the gas-phase reaction Ti(CH3)2Cp2 → TiCp2 + C2H6 by transition-state theory on CCSD(T)//PBE0-D3(BJ) with Lindemann falloff (remark: the same calculation in ωB97M-V missed its lab check on main-group rates; the products need a change of spin) → log10 of the rate constant in s⁻¹ (300 °C, in 100 Pa of N2) -1.9
NiI⁺ formation from gas-phase NiOI (e⁻ + NiOI → NiI⁺ + O + 2e⁻) by CCSD(T)//ωB97X-D3(BJ) (remark: not checked against measurements; a ground state's spin is unsure) → thermochemical threshold energy at 0 K 11.93 eV
single Bi atom on suspended single-layer GaS with one V_S in the top face, adsorbed from above by r²SCAN+rVV10 (remark: this method missed its lab check) → height above the sheet's mid-plane 3.07 Å
bixbyite In2O3 (space group Ia-3), Mg_In defect, charge 0, spin 1/2, on the In site with 6 O at a mean 2.19 Å, about C2 symmetry, nucleus: In with 6 O at 2.12 to 2.24 Å, 4.99 Å from the atom with the most spin, mean of 2 alike by PBEsol on HSE06 geometries (remark: a lower, rearranged state exists; the isotropic part lacks core polarization) → isotropic ¹¹⁵In hyperfine coupling a -12.1 MHz, axial ¹¹⁵In hyperfine coupling b (A∥ = a + 2b) 0.70 MHz
the gas-phase reaction AlCl2(OiPr) → AlCl2 + OiPr by CCSD(T)//PBE0-D3(BJ) (remark: not checked against measurements) → bond dissociation enthalpy at 298 K 485.2 kJ/mol
the reaction OBO* → BO* + O* on Rh(211) by optB88-vdW//rev-vdW-DF2 (remark: not checked against measurements) → reaction energy (each species adsorbed separately) 0.34 eV
CuAu-I ordered In0.5Ga0.5As, V_Ga defect, chemically ordered alloy, most stable configuration at every charge state by HSE06 (remark: a charge isn't stable at this strain; not checked against measurements) → change in formation energy at a hydrostatic volume change of +1.5% (charge -3, Fermi level at the valence band top) 73 meV, change in formation energy at +2% biaxial strain in the (001) plane (charge -3, Fermi level at the valence band top) 90 meV
aqueous cleavage of the Si-O bond of Si(OH)-O at a bridgehead of the cage Si(OSiH2O)3SiH (a cluster model of SiO2) by F⁻, 3 extra explicit H2O, [etchant] = 1 M, associative pathway by ωB97M-V/C-PCM//B3LYP-D4 (remark: this method missed its lab check; the change with temperature is unreliable) → log10 of the Eyring rate per bond in s⁻¹ (80 °C, 1 mol/L of etchant) 3.8
La-doped rutile TiO2 with 2 La replacing Ti and 1 O vacancy per 8 formula units, (101) film strained to lattice-match MoO2, minimum-energy configuration among those sampled, P1 space group, ideal rutile coordinate system by LDA (remark: the same calculation in PBEsol on the r2SCAN+rVV10 structure missed its lab check; the rutile cell is probably only metastable; the rutile cell is partly reconstructed; for one orientation of the dopants) → optical permittivity along a 5.14, optical permittivity along b 5.15, optical permittivity along c 5.52
amorphous ternary oxide containing gallium and zinc in a mole ratio of 1 to 1, O atom (bonded to 2 Ga and 1 Zn; 3.43 Å from the defect) at interstitial H (charge -1; as a hydroxyl; nearest metals Ga at 2.2 Å, Ga at 2.4 Å, Zn at 2.4 Å, Zn at 2.6 Å and Zn at 2.7 Å) by LAK on r²SCAN geometries (remark: such values missed their lab check; a learned potential made the glass; metals trap two of the electrons, and in HSE06 such forms are almost never as stable as charge +1; includes a lasting rearrangement of the glass) → quadrupole coupling C_Q of ¹⁷O 5.05 MHz
diamond cubic Si (space group Fd-3m), O on Si's site, charge -1, 1 unpaired electron, O relaxed off the site, like an interstitial beside a vacancy, no free-carrier scattering, 1e20 defects/cm³ by PBEsol (partly with r²SCAN force constants) + T-matrix and Boltzmann transport (remark: the same calculation in r2SCAN missed its lab check on dopants that give free carriers; leaves out scattering by the defect's spin or reorientation; from a small supercell, whose images affect the defect strongly; rough, as an atom is too loosely held to be harmonic; sensitive to a small gap between the defect's levels) → lattice thermal conductivity at 300 K (with only the defect's mass change) 124 W/(m K), lattice thermal conductivity at 300 K (with only the defect's force-constant change) 45.7 W/(m K)
AlH3(N(CH3)3)* → AlH2(N(CH3)3)* + H* on Ir(111) by harmonic transition-state theory on RPBE//rev-vdW-DF2 (remark: it probably has a faster way to split) → log10 of the forward rate constant in s⁻¹ (200 °C) 12.3, log10 of the forward rate constant in s⁻¹ (300 °C) 12.5, log10 of the forward rate constant in s⁻¹ (400 °C) 12.6, log10 of the backward rate constant in s⁻¹ (300 °C, per site at unit coverages) 11.3, log10 of the reaction probability per collision from the gas (300 °C) 0.0
TiN (100) surface, bare before adsorption, with 22.4 × 10¹⁴ H atoms/cm² adsorbed, lateral cell area of 0.71 nm² by r²SCAN+rVV10 (remark: a rebuilt layer, which a real surface needn't reach) → mean Bader charge (added H bonded to 1 N) 0.40 e, mean H-N bond length (added H bonded to 1 N) 1.021 Å
sinoite (Si2N2O), (H_i–V_N) defect complex, charge +1, spin 1/2, about C1 symmetry, nucleus: H with 1 Si at 1.55 Å, part of the defect, 2.35 Å from the atom with the most spin by PBEsol on HSE06 geometries (remark: this charge is never the stable one) → isotropic ¹H hyperfine coupling a 108 MHz, axial ¹H hyperfine coupling b (A∥ = a + 2b) 19.4 MHz, net spin on the atom (in its Voronoi cell) 0.203 electrons
wz-AlN with a cation-site La concentration of 8.33%, (0001)-oriented film at +2% biaxial strain, single Al44La4N48 special quasirandom structure, monodomain by r²SCAN+rVV10 (remark: this method missed its lab check) → piezoelectric constant d33,f of a clamped film (along its normal) 6.56 pm/V
gas-phase reaction ReCp(CO)2(PEt3) → ReCp(CO)(PEt3) + CO by a collision-limit estimate on r²SCAN-D4//PBE0-D3(BJ) (remark: not checked against measurements) → log10 of an upper bound on the high-pressure rate constant in s⁻¹ (200 °C) -17.4, log10 of an upper bound on the high-pressure rate constant in s⁻¹ (300 °C) -11.2, log10 of an upper bound on the high-pressure rate constant in s⁻¹ (400 °C) -6.8
ZnO (space group P63mc) with 2.08% Sb occupancy of the Zn sites (8.8×10²⁰ Sb atoms per cm³), periodic dopant array, charge state q = 0, cell fixed to the undoped r2SCAN lattice, local symmetry 3m by r2SCAN (remark: the same calculation in HSE06 missed its lab check; another form is close in energy, and other methods may prefer it) → change from spin-orbit coupling in the optical effective mass (undoped host with as many electrons in rigid bands) 0.0 %
RhIn3 (space group P4_2/mnm), r2SCAN lattice parameters and atomic positions by PBEsol + Boltzmann transport with a constant mean free path (remark: not checked against measurements) → transverse orbital magnetoresistance Δρ/ρ (averaged over three axes, with field times mean free path at 100 T nm) 2.4 %, transverse orbital magnetoresistance Δρ/ρ (averaged over three axes, with field times mean free path at 1000 T nm) 81 %, longitudinal orbital magnetoresistance Δρ/ρ (averaged over three axes, with field times mean free path at 100 T nm) 1.6 %, longitudinal orbital magnetoresistance Δρ/ρ (averaged over three axes, with field times mean free path at 1000 T nm) 39 %
InGaZnO4 (amorphous), Ga atom (bonded to 4 O; to 5 O without the defect; 2.39 Å from the defect) at an O vacancy (charge +2; the missing O was bonded to 2 Ga and 1 Zn; nearest metals Ga at 2.3 Å, Zn at 2.4 Å, Ga at 2.4 Å, Ga at 3.1 Å and In at 3.5 Å) by r2SCAN (remark: not checked against measurements; a learned potential made the glass; without the cell's charged background, about 0.2 eV higher per unit of positive charge; with the core hole its sign may differ) → initial-state Ga 1s binding-energy shift (relative to its element's mean in the defect-free film) 0.50 eV, initial-state Ga 1s binding-energy shift (relative to the same atom without the defect) 0.35 eV
α-Al2O3 (space group R-3c), F_O defect, q = -1, F relaxed off-site to a vacancy–interstitial-like geometry, no electron–phonon scattering, defect density 1e20 cm⁻³, isotropic average by HSE06 (partly with r²SCAN force constants) + T-matrix and Boltzmann transport (remark: the same calculation in r2SCAN missed its lab check on dopants that give free carriers; the defect's scattering is probably a little low) → lattice thermal conductivity at 300 K (free paths limited by boundaries to 20 nm) 10.3 W/(m K), lattice thermal conductivity at 300 K (free paths limited by boundaries to 100 nm) 15.2 W/(m K), lattice thermal conductivity at 300 K (free paths limited by boundaries to 1000 nm) 20.8 W/(m K)
isolated neutral Cu–Pt diatomic system, ΔE = E_pair − ΣE_atom, lowest electronic state identified by scalar-relativistic PBE0 (remark: not checked against measurements) → interaction energy (0.35 Å apart) 7915.7 eV, interaction energy (0.4 Å apart) 5371.0 eV, interaction energy (0.45 Å apart) 3775.2 eV, interaction energy (0.5 Å apart) 2715.9 eV, interaction energy (0.6 Å apart) 1431.8 eV, interaction energy (0.7 Å apart) 778.3 eV
β-Ga2O3 (space group C2/m), interstitial H, charge +1 by PBEsol (remark: rough, as an atom is too loosely held to be harmonic) → stretching force constant between H and O (the 2 nearest O) 1.0 eV/Å², stretching force constant between H and Ga (the 4 nearest Ga) 2.6 eV/Å²
ZnEt2 adsorbed on fluorinated rutile TiO2(110), with 5.2 terminal F and 5.2 bridging F per nm², molecular adsorption, coverage 0.87 nm⁻² by r²SCAN+rVV10 (remark: not checked against measurements; the program warned about an electronic state; the gap nearly closes, so it's sensitive to the cell and method; depends on the slab's thickness; the surface is metastable, as it has a lower form; at best metastable, as a reacted form is lower in r2SCAN+rVV10) → adsorption energy (negative if bound) -1.39 eV
SiClI3 adsorbed on Si-terminated TiSi(210) (axes b < c < a) by RPBE//rev-vdW-DF2 (remark: the same calculation in rev-vdW-DF2 missed its lab check; an adsorbate has partly split; some starts fell apart, so it may be short-lived) → adsorption energy (negative if bound) -0.81 eV, formation energy (against HCl(g), SiH4(g), HI(g) and H2(g)) -3.21 eV